Q: What does PET-MAD-S 1.6 (machine-learned potential) give for bismuth-site lead (Pb_Bi) in Sc4BiS2 (space group P2_1/m, no. 11) (1/4 substitution)?
A: The substitutional energy is 0.5 eV.